We ran HSE06 on r2SCAN+rVV10 geometries on a vacuum-separated ZrO₂ (001) slab containing 6 cation layers and constructed from the monoclinic structure (space group P21/c) (surface loading of 1 NH₃ for every 27 Å² of each face) (remark: not checked against measurements; sensitive to the arrangement of H) and found that its magnitude of the difference between its faces' vacuum levels is 0.00 eV and its change in ionisation energy from the bare film (from the bulk band edge, mean of both faces) is -1.11 eV.